Calculated properties

Co2InSb (space group P21, No. 4) (pressure: 4 GPa) was studied in PET-OMat-S (machine-learned potential), where its average volume per atom equals 15.4 Å^3/atom.